{"compound": "antipolar Pbca-ZrO2 with 6.25% of the host cations replaced by germanium", "system": "clamped to the polar phase's (111) plane at +1% biaxial strain, in its own lowest orientation, one quasi-random Zr30Ge2O64 cell", "method": "r2SCAN+rVV10", "effective coordination number of Ge": 5.3, "mean bond length of Ge [Å]": 1.918, "effective coordination number of Zr": 6.8, "mean bond length of Zr [Å]": 2.156, "effective coordination number of O": 3.3, "mean bond length of O [Å]": 2.134}
{"compound": "antipolar orthorhombic (Pbca) HfO2 with Sr on 6.25% of the cation sites and compensating vacancies on 3.12% of the O sites, with the dopants filling adjacent cation planes in turn, normal to the polar phase's b axis", "system": "stress-free, Hf30Sr2O62 cell", "method": "DFT (LDA)", "remark": "not checked against measurements", "energy relative to the polar Pca21 phase [meV per formula unit]": -18.4}
{"compound": "β-N4Si3", "space_group": "No. 176", "system": "Sc substituting for Si, charge -1, no free-carrier scattering, 1e20 defects/cm³, averaged over directions", "method": "HSE06 (partly with r2SCAN force constants) + T-matrix and Boltzmann transport", "remark": "the same calculation in r2SCAN missed its lab check on dopants that give free carriers; this method makes the pure crystal's conductivity far too high", "lattice thermal conductivity at 300 K (with only the defect's mass change) [W/(m K)]": 176}
{"compound": "gaseous MoHCl3", "system": "name: trichlorohydridomolybdenum", "method": "ωB97M-V//ωB97X-D3(BJ)", "change in the cation's energy on relaxing from the neutral's geometry [eV]": -0.23, "change in the anion's energy on relaxing from the neutral's geometry [eV]": -0.74}
{"compound": "TiN", "space_group": "Fm-3m", "system": "interstitial I, I takes a site of N and pushes that atom out, under 1 bar each of HI and H2, if no compound forms", "method": "RPBE on rescaled r2SCAN geometries", "remark": "not checked against measurements; the small cell strains the interstitial, raising its energy", "log10 of the solubility in I atoms per host atom (100 °C)": -197.0, "log10 of the solubility in I atoms per host atom (400 °C)": -111.5, "log10 of the solubility in I atoms per host atom (800 °C)": -71.8}
{"compound": "hydroxylated wurtzite ZnO(0001), with 5.6 bridging OH per nm²", "system": "etch step *Zn + *OH + HF(g) → *Zn-F + H2O(g) (HF turning OH into H2O), 1.08 nm² cell", "method": "ωB97M-V//r2SCAN+rVV10", "remark": "not checked against measurements; the polar slab has an unscreened field", "reaction energy (from the separated reactants to the separated products) [eV]": -0.41, "reaction energy (from the separated reactants to the separated products, at the best site found) [eV]": -0.50}
{"compound": "wurtzite GaN", "space_group": "No. 186", "system": "missing N atom, charge +2, spin 1/2, about C3v symmetry, nucleus: Ga with 4 N at 1.93 to 2.00 Å, 5.3 Å from the atom with the most spin, mean of 3 alike", "method": "PBEsol on HSE06 geometries", "remark": "this charge is never the stable one", "quadrupole coupling eQVzz/h of ⁶⁹Ga [MHz]": 16.7, "net spin on the atom (in its Voronoi cell) [electrons]": 0.004}
{"compound": "Si(100)(2×1) with 0.5 ML OH and 0.5 ML H paired on each dimer, with OH confined to one side of the row", "system": "Hf atom (in Cl3Hf; bonded to 3 Cl, and to 2 O of the surface) of the adsorbed product of the step O-H* + HfCl4 → O-HfCl3* + HCl, coverage 0.85 per nm²", "method": "HSE06 ΔSCF on r2SCAN+rVV10 geometries", "remark": "not checked against measurements; the product may have lower forms; less sure, as electrons probably drifted into a level that the hole pulls down; less sure for a transition metal in a compound", "core-level Hf 4f7/2 binding-energy shift (relative to Hf bonded to 4 Cl in gaseous HfCl4) [eV]": -2.65}